Relaxed structures from a DFT study of an O vacancy near the interface of orthorhombic Hf0.5Zr0.5O2(100) on amorphous Al2O3

They can include metastable forms and reference structures, such as a clean host or a free molecule. Learned potentials proposed many of the starting structures, and made any amorphous part.

A periodic cell (Al54Hf25O180Zr25, charge +1, net moment 1 μB), relaxed in r2SCAN:
284
Lattice="11.3069 0 0 0.0483 11.343 0 0 0 24.4208" pbc="T T T"
O 7.121 3.957 0.021
O 6.211 1.59 0.08
O 3.625 8.186 0.111
O 7.505 8.722 0.129
O 4.495 10.779 0.093
O 1.395 3.411 0.16
O 4.704 4.485 0.225
O 8.626 6.132 0.156
O 10.084 10.09 0.375
O 9.015 2.182 0.505
O 11.137 6.457 0.515
O 1.823 10.985 0.524
Zr 6.442 11.083 0.922
Zr 4.148 6.389 1.048
Zr 1.924 1.65 1.126
Zr 8.876 4.256 1.133
Zr 11.111 8.331 1.219
Hf 5.553 3.036 1.448
Hf 1.084 5.072 1.407
Hf 9.889 0.621 1.537
Hf 7.553 7.222 1.501
Hf 3.263 9.735 1.458
O 3.8 1.82 1.802
O 8.183 10.955 1.968
O 10.661 4.046 2.07
O 1.56 8.594 2.062
O 5.931 6.189 2.244
O 9.454 7.924 2.415
O 0.428 1.139 2.49
O 7.321 3.412 2.547
O 2.805 5.64 2.523
O 5.104 10.209 2.47
O 6.08 1.216 2.696
O 3.878 7.999 2.742
O 1.648 3.395 2.778
O 8.38 5.674 2.794
O 10.598 10.266 2.853
O 0.387 6.404 3.106
O 7.113 8.544 3.116
O 2.66 10.939 3.125
O 9.411 1.761 3.219
O 4.891 3.94 3.213
Zr 4.365 0.643 3.713
Zr 8.823 9.662 3.7
Zr 11.164 2.893 3.768
Zr 2.125 7.429 3.785
Zr 6.606 5.129 3.857
Hf 7.573 1.844 4.056
Hf 3.086 4.087 4.103
Hf 9.893 6.379 4.064
Hf 5.343 8.659 4.087
Hf 0.819 10.9 4.09
O 3.193 2.026 4.63
O 7.733 11.12 4.628
O 10.017 4.344 4.658
O 5.485 6.622 4.738
O 0.964 8.865 4.652
O 0.169 1.28 5.132
O 2.436 5.825 5.134
O 9.234 8.099 5.094
O 4.706 10.394 5.131
O 6.96 3.527 5.181
O 5.815 1.307 5.367
O 1.324 3.557 5.406
O 8.094 5.836 5.391
O 3.574 8.128 5.394
O 10.38 10.374 5.431
O 8.861 2.019 5.831
O 4.376 4.301 5.841
O 11.144 6.565 5.816
O 6.644 8.861 5.817
O 2.107 11.082 5.841
Zr 1.963 1.795 6.404
Zr 8.787 4.081 6.389
Zr 4.245 6.369 6.41
Zr 11.029 8.632 6.398
Zr 6.541 10.913 6.378
Hf 10.005 0.616 6.721
Hf 5.512 2.874 6.729
Hf 0.983 5.146 6.722
Hf 7.781 7.43 6.716
Hf 3.273 9.706 6.735
O 3.804 1.729 7.304
O 10.611 3.977 7.308
O 1.573 8.572 7.298
O 8.344 10.825 7.317
O 6.079 6.298 7.361
O 0.476 1.109 7.746
O 2.751 5.656 7.722
O 7.278 3.421 7.763
O 9.538 7.946 7.765
O 5.079 10.205 7.818
O 6.168 1.163 8.038
O 8.497 5.651 7.974
O 3.953 7.936 8.031
O 10.686 10.188 8.033
O 1.637 3.387 8.061
O 9.422 1.765 8.491
O 4.924 4.004 8.495
O 0.402 6.291 8.464
O 7.188 8.512 8.466
O 2.714 10.809 8.504
Zr 6.711 5.096 8.976
Zr 2.154 7.381 9.01
Zr 4.402 0.621 9.052
Zr 11.132 2.862 9.061
Zr 8.874 9.709 9.081
Hf 0.851 10.815 9.305
Hf 7.636 1.824 9.43
Hf 3.121 4.017 9.364
Hf 9.911 6.388 9.354
Hf 5.395 8.711 9.369
O 0.993 8.802 9.943
O 3.208 1.986 9.955
O 10.077 4.37 10.022
O 7.719 11.161 9.975
O 0.21 1.183 10.314
O 2.482 5.738 10.26
O 7.04 3.563 10.352
O 9.314 8.102 10.417
O 8.021 5.893 10.511
O 4.738 10.364 10.508
O 3.685 8.005 10.642
O 10.323 10.425 10.631
O 5.752 1.352 10.732
O 1.311 3.485 10.736
O 6.781 8.902 10.984
O 8.901 2.005 11.181
O 4.401 4.233 11.218
O 11.117 6.594 11.193
O 2.131 10.912 11.196
Zr 1.884 1.548 11.551
Zr 8.61 4.161 11.663
Zr 4.033 6.223 11.718
Zr 11.071 8.748 11.662
Zr 6.525 10.863 11.722
Hf 0.744 5.017 11.924
Hf 7.874 7.427 11.937
Hf 3.394 9.513 12.105
Hf 10.017 0.604 12.189
Hf 5.333 2.72 12.245
O 5.884 6.831 12.241
O 10.417 4.093 12.702
O 8.45 10.674 12.707
O 3.423 1.972 12.786
O 2.298 5.909 12.759
O 1.529 8.518 12.779
O 0.393 1.629 12.952
O 7.104 3.367 12.984
O 8.295 5.715 13.081
O 9.676 8.082 13.133
O 11.137 10.346 13.112
O 6.09 0.9 13.235
O 5.197 9.754 13.151
O 3.808 7.66 13.442
O 7.371 8.262 13.791
O 9.427 1.931 13.939
O 1.347 3.867 13.919
Al 5.62 7.802 13.859
O 2.884 10.431 13.888
Al 10.961 2.948 13.988
O 4.395 3.833 14.114
Al 2.087 7.153 14.076
Al 8.663 9.502 14.084
Al 2.882 2.914 14.202
Al 1.21 9.928 14.205
Al 7.931 2.721 14.385
O 0.299 6.365 14.483
Al 7.684 5.741 14.745
O 5.928 6.089 14.744
Al 10.18 7.367 14.753
Al 6.395 0.342 14.871
Al 4.208 9.949 15.022
Al 4.472 5.195 15.198
O 1.572 8.435 15.29
O 7.764 10.547 15.262
O 8.106 4.145 15.423
Al 0.953 4.953 15.424
O 2.748 5.822 15.359
O 10.03 9.067 15.397
O 6.98 1.831 15.513
O 5.268 8.524 15.471
O 2.331 2.126 15.572
O 10.803 3.848 15.617
O 0.773 10.994 15.631
O 8.905 6.621 15.725
O 5.046 11.331 15.809
Al 1.635 0.922 16.525
O 3.224 9.943 16.528
Al 11.007 9.984 16.586
Al 9.368 3.973 16.689
O 4.443 4.895 16.944
Al 6.106 8.149 16.991
Al 2.199 8.648 16.958
Al 8.198 10.303 16.962
Al 7.311 1.992 17.212
O 1.162 5.235 17.232
O 9.058 2.32 17.313
O 7.844 8.629 17.325
O 6.639 6.456 17.404
O 9.797 10.904 17.436
Al 2.92 5.668 17.48
Al 4.322 11.009 17.499
O 7.269 0.291 17.742
Al 8.547 6.891 17.671
O 0.44 1.387 17.763
O 3.094 7.391 17.763
O 0.71 9.191 17.81
O 2.776 0.649 17.862
O 6.425 3.22 17.938
Al 5.93 4.867 17.912
O 5.335 9.428 17.911
O 8.975 5.088 17.994
O 10.324 7.167 18.247
Al 10.083 1.181 18.258
Al 0.211 5.871 18.598
O 5.043 0.279 19.023
Al 1.625 1.107 19.18
O 3.106 5.363 19.299
Al 11.34 8.355 19.301
Al 6.888 0.112 19.461
O 1.212 7.022 19.482
Al 4.996 9.251 19.603
O 1.665 2.867 19.738
O 5.839 4.965 19.673
O 7.971 6.825 19.714
O 10.191 2.144 19.792
O 10.842 4.762 19.784
Al 3.056 7.262 19.758
O 3.213 9.226 19.829
O 4.986 7.508 19.863
O 8.791 0.201 19.967
Al 9.029 5.153 19.96
O 0.515 11.201 19.975
O 9.817 8.919 20.133
Al 3.048 3.895 20.236
O 4.439 2.838 20.302
O 8.102 3.718 20.313
Al 6.294 6.482 20.343
O 6.436 10.015 20.349
Al 4.421 1.088 20.448
O 6.808 1.633 20.361
Al 0.079 3.229 20.419
Al 6.257 3.386 20.436
O 2.74 0.568 20.522
Al 8.593 1.999 20.635
Al 2.047 10.257 20.746
Al 10.243 10.605 20.657
O 0.814 8.957 20.97
Al 8.897 7.712 21.139
O 9.304 6.008 21.57
O 3.032 7.187 21.8
O 2.519 4.304 21.933
O 5.001 0.304 21.96
O 0.215 2.771 22.124
O 6.405 6.272 22.08
O 7.741 8.717 22.053
Al 6.324 10.304 22.099
O 6.196 3.531 22.258
O 8.725 2.073 22.407
O 0.465 6.356 22.437
Al 0.276 8.115 22.404
O 2.78 10.11 22.418
O 10.282 10.585 22.409
Al 2.128 5.91 22.637
O 5.293 8.907 22.556
Al 3.588 8.564 22.801
Al 1.795 2.987 22.911
O 9.872 8 22.904
Al 3.646 0.146 23.109
Al 6.583 7.793 23.119
Al 7.249 2.5 23.346
Al 10.057 6.011 23.287
O 2.741 1.611 23.392
Al 10.184 2.473 23.419
Al 6.05 4.987 23.393
Al 8.853 9.596 23.403
O 7.44 10.888 23.372
O 10.039 4.234 23.768
O 0.823 8.944 23.824
Al 0.256 10.686 23.809
O 11.162 1.101 24.222
O 5.932 6.688 24.343
O 2.424 5.843 24.368

A periodic cell (Al54Hf25O180Zr25, charge +2), relaxed in r2SCAN:
284
Lattice="11.3069 0 0 0.0483 11.343 0 0 0 24.4208" pbc="T T T"
O 7.127 3.954 0.014
O 6.222 1.585 0.08
O 3.631 8.187 0.113
O 7.491 8.745 0.145
O 4.5 10.783 0.094
O 1.4 3.414 0.159
O 4.713 4.49 0.235
O 8.629 6.142 0.16
O 10.087 10.095 0.373
O 9.033 2.188 0.507
O 11.143 6.462 0.52
O 1.829 10.985 0.525
Zr 6.457 11.068 0.905
Zr 4.154 6.391 1.048
Zr 1.936 1.65 1.116
Zr 8.883 4.26 1.123
Zr 11.119 8.337 1.211
Hf 5.563 3.03 1.443
Hf 1.091 5.076 1.399
Hf 9.9 0.626 1.527
Hf 7.555 7.231 1.502
Hf 3.27 9.736 1.456
O 3.809 1.821 1.808
O 8.192 10.966 1.975
O 10.67 4.052 2.067
O 1.566 8.597 2.065
O 5.925 6.226 2.275
O 9.465 7.928 2.419
O 0.438 1.144 2.485
O 7.33 3.417 2.541
O 2.811 5.646 2.524
O 5.114 10.207 2.469
O 6.089 1.218 2.698
O 1.664 3.397 2.775
O 8.385 5.679 2.796
O 3.883 8.002 2.755
O 10.613 10.267 2.848
O 0.396 6.407 3.113
O 7.128 8.555 3.126
O 2.669 10.944 3.126
O 9.426 1.768 3.215
O 4.903 3.951 3.211
Zr 4.374 0.645 3.701
Zr 11.179 2.896 3.749
Zr 8.836 9.669 3.691
Zr 2.13 7.433 3.782
Zr 6.617 5.13 3.852
Hf 7.587 1.844 4.038
Hf 3.098 4.095 4.095
Hf 9.899 6.395 4.053
Hf 5.355 8.665 4.085
Hf 0.828 10.906 4.079
O 3.219 2.039 4.64
O 10.037 4.357 4.648
O 7.752 11.127 4.634
O 0.98 8.873 4.662
O 5.54 6.635 4.799
O 0.188 1.287 5.125
O 2.46 5.832 5.138
O 9.243 8.106 5.101
O 4.72 10.396 5.129
O 6.98 3.522 5.172
O 5.827 1.306 5.366
O 1.336 3.568 5.402
O 8.093 5.84 5.398
O 3.589 8.13 5.403
O 10.393 10.38 5.429
O 8.888 2.023 5.822
O 4.409 4.321 5.842
O 11.155 6.57 5.821
O 6.661 8.875 5.827
O 2.12 11.095 5.837
Zr 8.833 4.079 6.346
Zr 1.967 1.807 6.393
Zr 4.258 6.38 6.413
Zr 11.04 8.636 6.392
Zr 6.569 10.92 6.367
Hf 10.027 0.622 6.714
Hf 5.517 2.865 6.701
Hf 0.999 5.154 6.716
Hf 7.784 7.436 6.72
Hf 3.274 9.72 6.72
O 3.809 1.762 7.313
O 10.635 3.974 7.309
O 1.589 8.575 7.303
O 8.363 10.851 7.33
O 6.062 6.354 7.518
O 0.49 1.115 7.743
O 7.315 3.401 7.733
O 2.765 5.665 7.718
O 9.536 7.947 7.768
O 5.082 10.245 7.811
O 8.543 5.627 7.941
O 6.175 1.179 8.043
O 3.975 7.955 8.043
O 10.711 10.18 8.03
O 1.652 3.393 8.062
O 9.443 1.763 8.497
O 4.95 4.028 8.494
O 0.418 6.294 8.475
O 7.193 8.56 8.456
O 2.726 10.825 8.501
Zr 6.802 4.982 8.907
Zr 4.404 0.659 9.05
Zr 2.17 7.387 9.007
Zr 11.148 2.864 9.058
Zr 8.902 9.706 9.073
Hf 5.394 8.821 9.325
Hf 0.868 10.815 9.307
Hf 7.667 1.767 9.439
Hf 3.134 4.013 9.355
Hf 9.925 6.382 9.356
O 3.222 2.009 9.979
O 10.081 4.369 10.048
O 1.037 8.801 9.969
O 7.714 11.129 9.985
O 2.57 5.751 10.244
O 0.232 1.186 10.304
O 7.068 3.515 10.335
O 9.314 8.091 10.416
O 7.978 5.886 10.469
O 4.727 10.39 10.489
O 3.807 7.954 10.626
O 10.336 10.418 10.63
O 5.76 1.341 10.746
O 1.316 3.506 10.743
O 6.753 8.881 10.959
O 8.911 1.98 11.192
O 4.461 4.255 11.199
O 11.114 6.582 11.194
O 2.145 10.917 11.2
Zr 1.878 1.548 11.561
Zr 8.585 4.148 11.662
Zr 11.067 8.737 11.671
Zr 6.514 10.843 11.739
Zr 3.973 6.184 11.792
Hf 7.856 7.419 11.923
Hf 0.669 4.979 11.957
Hf 3.377 9.485 12.089
Hf 10.01 0.586 12.211
O 5.861 6.801 12.187
Hf 5.322 2.7 12.253
O 10.364 4.059 12.742
O 8.443 10.657 12.707
O 3.414 1.982 12.796
O 2.229 5.895 12.765
O 1.535 8.498 12.767
O 0.387 1.619 12.956
O 7.102 3.332 12.982
O 8.264 5.705 13.057
O 9.665 8.07 13.132
O 5.179 9.709 13.106
O 11.145 10.329 13.11
O 6.061 0.873 13.247
O 3.79 7.609 13.457
Al 5.604 7.795 13.841
O 7.349 8.257 13.76
O 1.315 3.857 13.922
O 2.889 10.405 13.876
O 9.423 1.885 13.964
Al 10.947 2.916 14.022
O 4.366 3.867 14.09
Al 2.053 7.136 14.096
Al 8.644 9.488 14.089
Al 2.865 2.926 14.208
Al 1.211 9.927 14.213
Al 7.933 2.704 14.394
O 0.274 6.353 14.497
Al 7.672 5.73 14.738
O 5.917 6.088 14.724
Al 10.165 7.369 14.763
Al 6.378 0.34 14.89
Al 4.188 9.939 15.041
Al 4.456 5.208 15.203
O 1.554 8.432 15.29
O 7.739 10.533 15.26
O 8.109 4.138 15.413
Al 0.931 4.941 15.442
O 2.722 5.812 15.357
O 10.015 9.07 15.392
O 6.962 1.832 15.518
O 5.258 8.522 15.456
O 2.313 2.134 15.575
O 10.791 3.827 15.637
O 0.766 10.998 15.626
O 8.881 6.624 15.714
O 5.022 11.328 15.81
Al 1.618 0.929 16.532
O 3.201 9.94 16.534
Al 10.991 9.993 16.582
Al 9.352 3.962 16.704
O 4.428 4.897 16.942
Al 6.09 8.146 16.986
Al 2.178 8.643 16.966
Al 8.181 10.298 16.964
Al 7.291 1.989 17.221
O 1.148 5.231 17.241
O 9.037 2.313 17.327
O 7.827 8.624 17.321
O 6.622 6.453 17.396
O 9.777 10.904 17.428
Al 2.905 5.664 17.492
Al 4.302 11.007 17.507
O 7.244 0.285 17.737
Al 8.529 6.89 17.675
O 0.419 1.381 17.768
O 3.083 7.389 17.757
O 0.69 9.195 17.806
O 2.764 0.656 17.864
O 6.406 3.221 17.939
Al 5.913 4.868 17.915
O 5.319 9.425 17.902
O 8.959 5.089 17.994
O 10.309 7.169 18.244
Al 10.062 1.169 18.279
Al 0.196 5.876 18.602
O 5.029 0.264 19.033
Al 1.612 1.113 19.183
O 3.098 5.368 19.304
Al 11.326 8.36 19.298
Al 6.881 0.111 19.46
O 1.202 7.03 19.477
Al 4.99 9.258 19.598
O 1.658 2.875 19.735
O 5.825 4.968 19.676
O 7.956 6.827 19.714
O 10.187 2.158 19.798
O 10.829 4.771 19.79
Al 3.048 7.269 19.759
O 3.204 9.232 19.824
O 8.799 0.212 19.941
O 4.976 7.515 19.862
Al 9.017 5.157 19.963
O 0.506 11.204 19.974
O 9.804 8.923 20.133
Al 3.045 3.896 20.236
O 4.433 2.836 20.298
O 8.089 3.723 20.314
Al 6.279 6.484 20.346
O 6.442 10.009 20.345
Al 4.409 1.087 20.45
O 6.806 1.632 20.358
Al 0.076 3.241 20.421
Al 6.247 3.386 20.432
O 2.727 0.575 20.527
Al 8.589 2.009 20.632
Al 2.039 10.261 20.744
Al 10.238 10.608 20.656
O 0.804 8.962 20.968
Al 8.886 7.715 21.136
O 9.293 6.015 21.572
O 3.023 7.194 21.798
O 2.521 4.306 21.934
O 5 0.302 21.957
O 0.217 2.776 22.125
O 6.389 6.277 22.085
O 7.738 8.716 22.063
Al 6.323 10.302 22.093
O 6.186 3.53 22.256
O 8.724 2.076 22.405
O 0.461 6.356 22.438
Al 0.274 8.116 22.4
O 2.775 10.113 22.417
O 10.275 10.589 22.407
Al 2.126 5.911 22.635
O 5.289 8.91 22.559
Al 3.583 8.567 22.8
Al 1.797 2.988 22.908
O 9.872 8.004 22.911
Al 3.647 0.145 23.107
Al 6.576 7.796 23.124
Al 7.242 2.499 23.333
Al 10.055 6.018 23.282
O 2.747 1.614 23.395
Al 10.187 2.477 23.413
Al 6.051 4.986 23.39
Al 8.857 9.601 23.398
O 7.442 10.892 23.362
O 10.04 4.241 23.764
O 0.826 8.947 23.819
Al 0.259 10.689 23.8
O 11.171 1.102 24.214
O 2.431 5.846 24.366
O 5.948 6.687 24.359

A periodic cell (Al54Hf25O180Zr25), relaxed in r2SCAN:
284
Lattice="11.3069 0 0 0.0483 11.343 0 0 0 24.4208" pbc="T T T"
O 7.114 3.958 0.028
O 6.198 1.593 0.08
O 3.618 8.183 0.113
O 7.516 8.702 0.12
O 4.486 10.777 0.092
O 1.385 3.408 0.159
O 4.696 4.482 0.223
O 8.622 6.122 0.158
O 10.081 10.082 0.379
O 8.998 2.177 0.504
O 11.131 6.452 0.513
O 1.814 10.984 0.523
Zr 6.428 11.094 0.936
Zr 1.913 1.649 1.133
Zr 8.867 4.251 1.143
Zr 4.142 6.388 1.055
Zr 11.104 8.322 1.229
Hf 1.077 5.068 1.416
Hf 9.879 0.617 1.546
Hf 5.543 3.039 1.456
Hf 7.55 7.216 1.506
Hf 3.256 9.734 1.462
O 3.79 1.82 1.797
O 8.173 10.949 1.963
O 10.654 4.041 2.07
O 1.554 8.593 2.064
O 5.928 6.174 2.236
O 9.445 7.92 2.415
O 0.419 1.137 2.495
O 2.798 5.638 2.528
O 5.096 10.209 2.466
O 7.312 3.41 2.553
O 6.07 1.215 2.696
O 3.871 7.997 2.737
O 1.637 3.396 2.781
O 8.371 5.671 2.797
O 10.584 10.268 2.859
O 0.378 6.404 3.101
O 7.101 8.539 3.112
O 2.65 10.938 3.123
O 9.399 1.759 3.219
O 4.879 3.937 3.216
Zr 4.357 0.641 3.722
Zr 8.812 9.657 3.712
Zr 11.152 2.892 3.783
Zr 2.119 7.429 3.792
Zr 6.595 5.127 3.868
Hf 7.563 1.841 4.072
Hf 3.076 4.085 4.115
Hf 9.886 6.368 4.076
Hf 5.335 8.655 4.092
Hf 0.81 10.899 4.101
O 3.178 2.022 4.625
O 0.951 8.861 4.649
O 7.72 11.116 4.622
O 10.002 4.337 4.661
O 5.459 6.615 4.722
O 0.152 1.278 5.136
O 2.42 5.824 5.138
O 9.222 8.094 5.092
O 4.694 10.39 5.12
O 6.945 3.528 5.187
O 5.805 1.304 5.368
O 1.314 3.553 5.409
O 8.088 5.832 5.395
O 3.562 8.127 5.387
O 10.371 10.37 5.435
O 8.845 2.015 5.834
O 4.358 4.294 5.846
O 11.134 6.561 5.813
O 6.631 8.852 5.812
O 2.094 11.08 5.84
Zr 1.957 1.79 6.415
Zr 8.754 4.082 6.423
Zr 4.23 6.368 6.42
Zr 11.018 8.628 6.409
Zr 6.515 10.908 6.392
Hf 9.988 0.613 6.73
Hf 5.505 2.873 6.748
Hf 0.968 5.142 6.733
Hf 7.768 7.423 6.725
Hf 3.267 9.699 6.746
O 3.797 1.709 7.295
O 10.593 3.98 7.307
O 6.068 6.281 7.319
O 1.554 8.572 7.299
O 8.326 10.812 7.311
O 0.464 1.106 7.748
O 2.74 5.654 7.732
O 7.268 3.41 7.773
O 9.529 7.946 7.762
O 5.059 10.203 7.798
O 6.16 1.152 8.038
O 8.455 5.666 7.997
O 3.923 7.949 8.014
O 10.663 10.193 8.038
O 1.626 3.389 8.06
O 9.409 1.763 8.49
O 4.914 3.973 8.496
O 0.381 6.293 8.454
O 7.175 8.494 8.474
O 2.695 10.802 8.505
Zr 6.628 5.163 9.035
Zr 2.149 7.373 9.022
Zr 4.397 0.587 9.053
Zr 11.125 2.859 9.066
Zr 8.85 9.711 9.089
Hf 0.836 10.81 9.308
Hf 7.615 1.857 9.425
Hf 3.117 4.03 9.377
Hf 9.893 6.387 9.351
Hf 5.39 8.598 9.416
O 3.199 1.972 9.936
O 0.958 8.798 9.928
O 10.063 4.365 9.998
O 7.72 11.179 9.972
O 0.191 1.177 10.322
O 2.383 5.72 10.278
O 7.009 3.582 10.373
O 9.304 8.107 10.415
O 8.036 5.888 10.539
O 4.739 10.34 10.524
O 10.309 10.426 10.637
O 5.743 1.349 10.721
O 1.302 3.464 10.732
O 3.59 8.039 10.66
O 6.791 8.909 11.006
O 8.892 2.019 11.175
O 4.362 4.217 11.224
O 11.101 6.601 11.195
O 2.113 10.907 11.194
Zr 1.889 1.549 11.541
Zr 4.102 6.242 11.648
Zr 8.629 4.165 11.665
Zr 11.069 8.751 11.658
Zr 6.525 10.872 11.71
Hf 0.803 5.053 11.893
Hf 7.881 7.424 11.945
Hf 3.406 9.532 12.115
Hf 10.02 0.614 12.177
Hf 5.347 2.732 12.226
O 5.902 6.838 12.289
O 10.452 4.113 12.667
O 2.34 5.934 12.749
O 8.449 10.686 12.71
O 3.433 1.971 12.772
O 1.516 8.538 12.79
O 0.396 1.634 12.949
O 7.103 3.394 12.985
O 8.321 5.721 13.099
O 9.679 8.092 13.138
O 11.123 10.359 13.12
O 6.112 0.925 13.225
O 5.215 9.793 13.187
O 3.816 7.722 13.445
O 7.383 8.261 13.815
O 9.428 1.967 13.923
O 1.37 3.873 13.918
Al 5.626 7.81 13.878
O 2.878 10.455 13.895
Al 10.97 2.974 13.958
O 4.416 3.818 14.126
Al 2.11 7.173 14.056
Al 8.673 9.51 14.08
Al 2.899 2.908 14.19
Al 1.209 9.931 14.195
Al 7.923 2.733 14.378
O 0.312 6.377 14.479
Al 7.687 5.753 14.748
Al 10.185 7.368 14.749
O 5.933 6.095 14.766
Al 6.403 0.34 14.853
Al 4.22 9.954 15.007
Al 4.479 5.189 15.193
O 1.578 8.439 15.292
O 7.78 10.556 15.267
O 8.094 4.153 15.426
Al 0.967 4.965 15.408
O 2.762 5.83 15.362
O 10.034 9.066 15.409
O 6.991 1.825 15.51
O 5.28 8.531 15.487
O 2.365 2.115 15.565
O 10.807 3.87 15.597
O 0.778 10.992 15.636
O 8.92 6.617 15.737
O 5.064 11.33 15.809
Al 1.662 0.914 16.511
O 3.24 9.942 16.524
Al 11.02 9.977 16.589
Al 9.373 3.996 16.666
O 4.453 4.895 16.945
Al 6.12 8.154 16.997
Al 2.211 8.648 16.952
Al 8.216 10.309 16.963
Al 7.322 1.994 17.206
O 1.168 5.233 17.226
O 9.073 2.335 17.282
O 7.858 8.636 17.335
O 6.65 6.462 17.415
O 9.818 10.914 17.447
Al 2.927 5.668 17.469
Al 4.339 11.006 17.494
O 0.472 1.406 17.748
Al 8.557 6.891 17.674
O 7.299 0.298 17.758
O 3.093 7.389 17.77
O 0.721 9.184 17.816
O 2.788 0.637 17.86
O 6.439 3.221 17.934
Al 5.941 4.867 17.909
O 5.344 9.425 17.922
O 8.979 5.086 17.995
Al 10.116 1.214 18.201
O 10.332 7.159 18.253
Al 0.217 5.859 18.598
O 5.055 0.291 19.012
Al 1.64 1.096 19.175
O 3.107 5.353 19.295
Al 0.042 8.347 19.306
Al 6.892 0.104 19.473
O 1.213 7.008 19.491
Al 4.992 9.236 19.608
O 1.662 2.852 19.744
O 5.85 4.961 19.672
O 7.976 6.822 19.718
O 10.179 2.109 19.771
O 10.843 4.739 19.776
Al 3.056 7.25 19.759
O 3.212 9.214 19.833
O 4.985 7.495 19.867
O 8.75 0.167 20.044
Al 9.032 5.142 19.959
O 0.521 11.197 19.976
O 9.825 8.911 20.135
Al 3.041 3.889 20.238
O 4.436 2.84 20.307
O 8.111 3.702 20.314
Al 6.301 6.477 20.344
Al 4.436 1.087 20.446
O 6.792 1.633 20.364
Al 0.067 3.201 20.41
Al 6.26 3.385 20.442
O 6.416 10.011 20.357
O 2.754 0.557 20.516
Al 8.583 1.973 20.64
Al 2.05 10.251 20.747
Al 10.24 10.602 20.662
O 0.821 8.949 20.973
Al 8.902 7.707 21.143
O 9.311 5.998 21.567
O 3.035 7.178 21.805
O 2.507 4.298 21.934
O 5.002 0.304 21.965
O 7.741 8.716 22.047
O 0.201 2.756 22.119
O 6.413 6.268 22.08
Al 6.323 10.301 22.106
O 6.199 3.532 22.262
O 8.719 2.068 22.41
O 0.464 6.353 22.439
Al 0.274 8.113 22.409
O 2.781 10.104 22.418
O 10.293 10.577 22.413
Al 2.126 5.905 22.643
O 5.294 8.901 22.562
Al 3.589 8.559 22.805
Al 1.781 2.981 22.91
O 9.868 7.993 22.9
Al 3.642 0.145 23.108
Al 6.587 7.789 23.12
Al 10.056 6.003 23.292
O 2.729 1.605 23.385
Al 7.249 2.5 23.358
Al 10.173 2.466 23.425
Al 6.045 4.987 23.399
Al 8.85 9.591 23.408
O 7.436 10.881 23.381
O 10.034 4.226 23.771
O 0.82 8.938 23.83
Al 0.253 10.681 23.819
O 11.151 1.098 24.229
O 5.921 6.686 24.339
O 2.418 5.838 24.374
